DFT results

| compound | space group | method | result |
|---|---|---|---|
| Ba1 Zn1 | P63/mmc | r²SCAN+rVV10 | enthalpy of formation -0.18 eV atom⁻¹ |
| Ag2 Cs1 O4 V1 | I-42m | r2SCAN | ab-plane effective electron mass 0.94 m_0; effective electron mass in the c direction 0.82 m_0 |